HfZrO4 in Pc, Al on Zr's site next to C on O's site, an ordered alloy, in its lowest form at each charge
functional: DD-r2SCAN
remark: not checked against measurements
relaxation volume (charge +3, Fermi level at the valence band top): 3.3 Å³
relaxation volume (charge +3, Fermi level at the conduction band bottom): 9.7 Å³
slope of the formation energy with tensile biaxial strain in the (001) plane (charge +3, Fermi level at the valence band top): -108 meV/%
slope of the formation energy with tensile strain under uniaxial stress along [100] (charge +3, Fermi level at the valence band top): -72 meV/%

zinc-blende silicon carbide, Si-site Cu, lowest-energy structure taken separately for each charge
functional: DD-r2SCAN
remark: the spin is unsure; not checked against measurements
relaxation volume (charge -1, Fermi level at the valence band top): 3.8 Å³
relaxation volume (charge -1, Fermi level at the conduction band bottom): 4.1 Å³
slope of the formation energy with tensile biaxial strain in the (001) plane (charge -1, Fermi level at the valence band top): -75 meV/%
slope of the formation energy with tensile strain under uniaxial stress along [110] (charge -1, Fermi level at the valence band top, minimum over orientations): -64 meV/%
slope of the formation energy with tensile strain under uniaxial stress along [110] (charge -1, Fermi level at the valence band top, maximum over orientations): -16 meV/%